First-principles data

formula & symmetry & functional & result \\
\hline
SnPb$_{4}$TeS$_{4}$ & R3m & r2SCAN+rVV10 & hole effective mass m$_{h}$* in the (001) plane 0.16 m0; c-axis hole mass m$_{h}$,c 0.14 m0 \\
Rb3Sm2TmTe6 & C2/m & r2SCAN+rVV10 & effective hole mass parallel to a 0.38 m0; effective mass of holes in the b direction 0.38 m0; hole effective mass m$_{h}$* normal to the (001) plane 2.5 m0 \\
CaNiC$_{2}$O$_{6}$ & R-3 & r2SCAN+U & hole effective mass m$_{h}$* in the (001) plane 1.9 m0; c-axis hole mass m$_{h}$,c 5.9 m0 \\
ZnNiMoO$_{9}$P$_{2}$ & Pnma & r2SCAN+U & effective mass of holes in the b direction 1.0 m0; c-axis hole mass m$_{h}$,c 4.4 m0 \\
C$_{5}$H$_{4}$Cl$_{2}$N$_{2}$O & Pna2$_{1}$ & r2SCAN+rVV10 & effective hole mass parallel to a 2.6 m0; c-axis hole mass m$_{h}$,c 6.8 m0; effective mass of holes in the b direction 38 m0 \\
CsReBr$_{4}$ (cesium rhenium bromide) & Pbca & r2SCAN+rVV10 & effective mass of holes in the b direction 3.8 m0; effective hole mass parallel to a 4.4 m0; c-axis hole mass m$_{h}$,c 15 m0 \\
ZnNiScO4 & C2/c & r2SCAN+U & m* of holes at 11° from the normal to (001) 1.1 m0; hole effective mass at 11° from the a axis 2.2 m0; effective mass of holes in the b direction 5.4 m0 \\
monoclinic MnH₂Cl₄ & No. 12 & r2SCAN+U+rVV10 & effective mass of holes in the b direction 0.61 m0 \\
SeOCl$_{2}$ & P2$_{1}$/c & r2SCAN+rVV10 & m* of holes at 19° from the normal to (001) 3.0 m0; hole effective mass at 19° from the a axis 9.9 m0; effective mass of holes in the b direction 10 m0 \\
AgAsS & Pnma & r2SCAN & effective mass of holes in the b direction 0.11 m0; c-axis hole mass m$_{h}$,c 0.77 m0; effective hole mass parallel to a 1.1 m0 \\
NH$_{4}$B$_{3}$O$_{5}$ & C2/c & r2SCAN & effective hole mass along a direction tilted 3° from the c axis 1.9 m0; m* of holes at 3° from the normal to (100) 8.3 m0; effective mass of holes in the b direction 18 m0 \\
K$_{2}$CeScS$_{4}$ (potassium cerium scandium sulfide) & P2/m & r2SCAN+rVV10 & effective mass of holes in the b direction 11 m0 \\
CsNpTe$_{2}$ (cesium neptunium telluride) & R-3m & r2SCAN+rVV10 & hole effective mass m$_{h}$* in the (001) plane 0.53 m0; c-axis hole mass m$_{h}$,c 1.9 m0 \\
Sr$_{4}$N$_{2}$ClF & R-3m & r2SCAN & hole effective mass m$_{h}$* in the (001) plane 6.9 m0 \\
Sr$_{3}$Si$_{2}$B$_{6}$O$_{16}$ & P-1 & r2SCAN & m$_{h}$* at 17° from [10−1] 4.7 m0; m$_{h}$* at 16° from [101] 13 m0; effective hole mass at 11 degrees from the direction perpendicular to the a–c plane 20 m0 \\
KP3O8 & P-3 & r2SCAN & hole effective mass m$_{h}$* in the (001) plane 3.6 m0; c-axis hole mass m$_{h}$,c 2.8 m0 \\
monoclinic GaKP₄O₁₂ & No. 12 & r2SCAN & effective hole mass along a direction tilted 8° from the c axis 4.9 m0; m* of holes at 8° from the normal to (100) 18 m0; effective mass of holes in the b direction 32 m0 \\
Ac(OH)2I & P21/m & r2SCAN+rVV10 & effective hole mass parallel to a 0.81 m0; effective mass of holes in the b direction 1.2 m0; hole effective mass m$_{h}$* normal to the (001) plane 12 m0 \\
AcGaHfO5 & C2/c & r2SCAN & m$_{h}$* at 10° from [101] 1.9 m0; m$_{h}$* at 5° from [10−1] 2.7 m0; effective mass of holes in the b direction 8.1 m0 \\
AgBi$_{3}$Se$_{5}$ (silver bismuth selenide) & C2/m & r2SCAN+rVV10 & effective mass of holes in the b direction 0.37 m0; m* of holes at 21° from the normal to (100) 0.46 m0; m$_{h}$* at 15° from [10−1] 1.1 m0 \\
layered perovskite potassium tetrafluoronickelate & - & r2SCAN+U & hole effective mass m$_{h}$* in the (001) plane 28 m0 \\
orthorhombic MnNa₃H₇ & No. 42 & r2SCAN & effective mass of holes in the b direction 17 m0; c-axis hole mass m$_{h}$,c 27 m0 \\
Na2TlAgBr6 & R3 & r2SCAN+rVV10 & hole effective mass m$_{h}$* in the (001) plane 2.0 m0; c-axis hole mass m$_{h}$,c 1.3 m0 \\
Pb$_{2}$MnSnCl$_{8}$ (lead manganese tin chloride) & P2/m & r2SCAN+U+rVV10 & effective mass of holes in the b direction 1.0 m0; m$_{h}$* at 21° from [101] 1.7 m0; m$_{h}$* at 23° from [10−1] 4.5 m0 \\
TaNbVO$_{6}$ (tantalum niobium vanadium oxide) & P-31c & r2SCAN+U & hole effective mass m$_{h}$* in the (001) plane 8.3 m0; c-axis hole mass m$_{h}$,c 11 m0 \\
SrIn2CrBr6 & P-1 & r2SCAN+U+rVV10 & m* of holes at 2° from the normal to (001) 0.85 m0; m$_{h}$* at 3° from [110] 9.0 m0; m$_{h}$* at 4° from [1−10] 16 m0 \\
Ag$_{4}$SiS$_{4}$ & C2 & r2SCAN & effective mass of holes in the b direction 0.98 m0; effective hole mass along a direction tilted 5° from the c axis 1.1 m0; m* of holes at 5° from the normal to (100) 17 m0 \\
C$_{9}$H$_{14}$N$_{4}$O & P-1 & r2SCAN+rVV10 & m* of holes at 20° from the normal to (001) 7.8 m0; m$_{h}$* at 24° from [11−1] 17 m0; m$_{h}$* at 2° from [1−10] 33 m0 \\
La$_{3}$YS$_{6}$ (lanthanum yttrium sulfide) & R-3 & r2SCAN+rVV10 & hole effective mass m$_{h}$* in the (001) plane 1.7 m0; c-axis hole mass m$_{h}$,c 5.9 m0 \\
Sr$_{4}$AsPCl$_{2}$ & P2/m & r2SCAN+rVV10 & effective mass of holes in the b direction 0.95 m0; m* of holes at 18° from the normal to (001) 4.2 m0; hole effective mass at 18° from the a axis 7.6 m0 \\
AgNiF3 & R-3 & r2SCAN+U & hole effective mass m$_{h}$* in the (001) plane 5.7 m0; c-axis hole mass m$_{h}$,c 2.8 m0 \\
U$_{2}$K$_{5}$O$_{4}$F$_{9}$ & C2/c & r2SCAN & m* of holes at 27° from the normal to (001) 37 m0; effective mass of holes in the b direction 40 m0 \\